First-principles data

Task: estimate the DFT-PBE result for a (110)-oriented Li3Au surface (Fm-3m, cubic) (6.6 Å thick film).
Answer: E_vac − EF 3.42 eV

Q: What does DFT-PBEsol give for a (11-20)-oriented TaNbCN surface (R3m, rhombohedral) (7.8 Å thick film)?
A: The E_vac − EF is 3.96 eV.